Computed values

r²SCAN on r²SCAN+rVV10 geometries predicts that the reaction Si-H + HCl → Si-Cl + H2 of one molecule with one Si-H bond in Si52N56H16 model of Si-rich a-SiN:H with 13% hydrogen content (lowest among the bonds of this kind examined) (remark: barely checked against measurements; the glass is a bond-switching model; probably about 0.2 eV too low, to judge by coupled cluster on molecules; the molecule may have easier ways to react) has a ΔE‡ (relative to the separated gas molecule and glass) of 0.49 eV. r²SCAN-D4/SMD//B3LYP-D4 predicts that the oxidation of the Si–Ge bond in the SiGe cluster model Si(GeH3)(SiH3)(OH)-GeH3 by H2O2 in aqueous solution (extra explicit H2O: 3, etchant: 1 mol/L, reaction type: multistep oxidation) (remark: this method missed its lab check; ωB97M-V's barriers for Ge and SiGe are far above those from measured etch rates) has a Gibbs energy of activation at 25 °C taken as the largest increase from the reactants or any preceding minimum of 61.2 kJ mol⁻¹ and a log10 of the per-bond transition state theory rate in s⁻¹ at 25 °C in 1 M etchant of 2.1.